Simulation summary

aluminum nitride, substitutional germanium on the aluminum site complexed with substitutional calcium on the aluminum site (Ge_Al–Ca_Al), charge -1, spin 1/2, about C1 symmetry, nucleus: Al with 4 N at 1.88 to 1.90 Å, 5.15 Å from the atom with the most spin by DD-PBE0 on HSE06 geometries (remark: this charge is never the stable one; the isotropic part lacks core polarization) => isotropic ²⁷Al HFCC 14.6 MHz, ²⁷Al anisotropic hyperfine constant b (A∥ = a + 2b) 0.54 MHz
α-Al2O3 (space group R-3c), Nb on Al's site, charge -1, spin 3/2, about C3 symmetry, nucleus: Al with 6 O at 1.87 to 1.98 Å, 2.68 Å from the atom with the most spin by DD-PBE0 on HSE06 geometries (remark: the isotropic part lacks core polarization) => isotropic ²⁷Al HFCC -3.69 MHz, ²⁷Al anisotropic hyperfine constant b (A∥ = a + 2b) 1.02 MHz